Simulation summary

According to r2SCAN+rVV10 on rescaled rev-vdW-DF2 geometries, H at a subsurface interstitial site of Al-terminated Al$_{3}$Ta(110) (energetically most favourable site up to 2.15 Å into the slab, at 1.4 H atoms per square nanometre) (remark: the same calculation in rev-vdW-DF2 missed its lab check on pure metals) has a hydrogen absorption energy E$_{abs}$ referenced to gas-phase 1/2 H$_{2}$ (negative values are exothermic) of 0.47 eV and an energy relative to the H adatom of 0.45 eV. At the DFT (r2SCAN) level, the D022 Al3Nb(112) / 4 atomic planes of hcp Ru(0001) / D022 Al3Nb(112) junction (stacking sequence from the bottom, 3:13:3 surface-cell match, coherency strain at most 2.7%, relative azimuthal rotation of close-packed rows between neighbours 19° then 19°, untwinned leads of identical orientation) (remark: this method missed its lab check; an idealized interface) shows a W$_{ad}$ of the Ru/upper Al$_{3}$Nb interface of 4.00 J/m2.